First-principles data

| compound | space group | case | theory | max. d_eff (phase-matched, λ = 1064 nm) [pm/V] | phase-matched second-harmonic figure of merit d_eff²/n³ at a fundamental wavelength of 1064 nm [pm²/V²] | orientationally averaged second-order non-linear coefficient d for a 1064 nm pump [pm/V] | maximum SHG coefficient d for parallel pump and harmonic polarizations at 1064 nm [pm/V] |
|---|---|---|---|---|---|---|---|
| WTeO5 | P21, No. 4 | wavelength: 1064 | at 1064 nm, r²SCAN carried to HSE06's gap by Miller's rule | 8.92 | 8.87 | 8.81 | 14.15 |
| Ca(IO3)(OH) | P1 | wavelength: 1064 | at 1064 nm, r²SCAN carried to HSE06's gap by Miller's rule | 4.27 | 3.098 | 5.22 | 11.72 |
| ZnIBr | I212121 | wavelength: 1064 | at 1064 nm, r²SCAN carried to HSE06's gap by Miller's rule | 0.00 | 0.00 | 5.05 | 6.90 |
| PTO | R3m, No. 160 | wavelength: 1064 | at 1064 nm, r²SCAN carried to HSE06's gap by Miller's rule | 8.16 | 4.10 | 13.34 | 22.87 |
| CsAu(IO3)4 | P1, No. 1 | wavelength: 1064 | at 1064 nm, r²SCAN carried to HSE06's gap by Miller's rule | 5.67 | 4.53 | 8.69 | 15.52 |